Calculated properties

Formula  Case  Method  Remark  ¹⁷O C_Q [MHz]
InGaZnO4 (amorphous, quench rate = 270 K/ps)  O atom (bonded to 3 Zn; to 4 Zn without the defect; 2.69 Å from the defect) at interstitial H (charge +1; as a hydroxyl; nearest metals Zn at 2.3 Å, In at 2.6 Å, Ga at 2.6 Å, Zn at 2.7 Å and In at 3.0 Å)  LAK on r2SCAN geometries  such values missed their lab check; a learned potential made the glass  5.88